Calculated properties

When Cd3HgS4 (P-43m) is calculated with Stillinger-Weber (force field), the mixing energy relative to HgS and CdS in the F4̄3m structure is 0.048 meV/atom.